## SrPdPt2O6 (Cmmm), (100) biaxial strain, ε = +3%
HSE results
total energy per atom referenced to zero strain: 23.22 meV per atom
⟨σ_∥⟩ (tension positive): 9.906 GPa

## Sr2TeBr2 (R-3m), +0.75% [0001] uniaxial strain
MACE-MPA-0+D3(BJ) (machine-learned potential) results
total energy per atom referenced to zero strain: 0.054 meV per atom
σ_uniaxial (tensile > 0): 0.066 GPa

## Al2SSe2 (Cc), +2% biaxial (010) strain at constant perpendicular cell length
r²SCAN results
total energy per atom referenced to zero strain: 4.949 meV per atom
⟨σ_∥⟩ (tension positive): 1.562 GPa

## SiO2 (C222_1), sheared by +3.6% between the [100] and [010] axes
non-SCC DFTB (tight binding) results
total energy per atom referenced to zero strain: 1.311 meV per atom
shearing stress (τ): 0.853 GPa

## Ag2HgBr2I2 (P1), (010) biaxial strain, ε = +1.5%
r²SCAN results
total energy per atom referenced to zero strain: 0.646 meV per atom
⟨σ_∥⟩ (tension positive): 0.197 GPa

## TeS2 (R-3m), (0001) biaxial strain, ε = -3%
LDA results
total energy per atom referenced to zero strain: 15.82 meV per atom
⟨σ_∥⟩ (tension positive): -3.768 GPa

## Be2PN3 (Cmc2_1), under uniaxial strain of +1.5% in the [001] direction, other dimensions fixed
r²SCAN+D3(BJ)-ATM results
total energy per atom referenced to zero strain: 3.166 meV per atom
σ_uniaxial (tensile > 0): 8.607 GPa

## AgCu2AuSn2 (I4mm), +1.8% shear strain between [110] and [001]
PET-OMat-S (machine-learned potential) results
total energy per atom referenced to zero strain: 0.561 meV per atom
shearing stress (τ): 0.443 GPa

## TiSnPtS6 (R3), (0001) biaxial strain, ε = -2.4%
r²SCAN+D3(BJ) results
total energy per atom referenced to zero strain: 11.75 meV per atom
⟨σ_∥⟩ (tension positive): -3.849 GPa

## CdI2-type HfS2, -0.75% [11-20] uniaxial strain
r²SCAN+D3(BJ) results
total energy per atom referenced to zero strain: 0.636 meV per atom
σ_uniaxial (tensile > 0): -1.130 GPa

## orthorhombic SiS2, -1.5% [010] uniaxial strain
PBEsol+D3(BJ) results
remark: doubtful: it relaxed to a cell whose proportions differ from the given one's by over 8%
total energy per atom referenced to zero strain: 0.113 meV per atom
σ_uniaxial (tensile > 0): -0.083 GPa

## α-Bi2SeO5 (Aem2), +0.8% [001] uniaxial strain
MACE-MPA-0+D3(BJ) (machine-learned potential) results
total energy per atom referenced to zero strain: 0.288 meV per atom
σ_uniaxial (tensile > 0): 0.719 GPa